Simulation summary

- (0 0 1) CaCu$_2$SiS$_4$ surface in I$\bar{4}$2m, No. 121: RPBE adsorption energy of H by RPBE 1.30 eV